First-principles data

Task: estimate the r2SCAN molecular dynamics result for the recoil ejection of WF2 from the surface of initially bare W(110), then modified (added F: 7.1 per nm²) (kick along the outward normal to the group WF2 as a whole with ligands that it shared with its neighbours, which has 10 W-W and 3 F-W bonds to the surface and whose W lies 1.55 Å below the highest atom, 0.85 nm² cell at 0 K) (remark: not checked against measurements).
Answer: estimated outward translational kinetic energy of emitted WF2 far from the surface, given a recoil of 12.25 eV 0.59 eV and estimated outward translational kinetic energy of emitted WF2 far from the surface, given a recoil of 17.91 eV 6.59 eV